[r2SCAN] Y₂CaGe₄O₁₂ in Cmme, #67: maximum polar-mode LO frequency ω_LO = 890 1/cm